With HSE06, we obtain for interstitial O in amorphous InGaZnO4 of low density (5.24 g/cm³) (at a site where it rests at charge 0 as a peroxide ion, with O bonded to Ga at 1.93 Å, In at 2.14 Å, and O bonded to In at 2.24 Å, Zn at 2.31 Å, In at 2.31 Å, Fermi level at the conduction band minimum, against ½O2) (remark: a learned potential made the glass; not checked against measurements, and a related check on crystals missed; one site in one model) a formation energy at charge 0 of 1.01 eV and a formation energy at charge -2 of -0.50 eV.

With RPBE//rev-vdW-DF2, we obtain for adsorbed cyclo[CH2CH2CH2CH2CH] on the Ni-terminated δ-Ni2Si(100) surface (axes b < a < c) (remark: the same calculation in rev-vdW-DF2 missed its lab check) an E_f (vs. CH4(g), H2(g)) of 4.97 eV.

Calculations on MoHCp adsorbed on Mo(110) with optB88-vdW//rev-vdW-DF2 (remark: the same calculation in rev-vdW-DF2 missed its lab check) yield an energy of formation from Mo(s), CH4(g) and H2(g) of 3.98 eV.

Calculations on Ru(acac)(CO)2 adsorbed on Ru/Si-terminated CsCl-type RuSi(110) (acac: acetylacetonate) with RPBE//rev-vdW-DF2 (remark: the same calculation in rev-vdW-DF2 missed its lab check) yield an E_f (vs. Ru(s), CH4(g), H2O(g), H2(g)) of 10.20 eV.